First-principles data

crystal & system & functional & remark & valence band maximum below the vacuum level [eV] \\
\hline
Ge$_4$P$_2$BrCl & sheet, +6% uniaxial strain in its plane, at right angles to a shortest lattice vector, other dimensions held & r²SCAN & doubtful & 5.58 \\
VCrCl$_6$ & sheet, -0.5% uniaxial strain in its plane, at right angles to a shortest lattice vector & GGA-PBE & - & 6.04 \\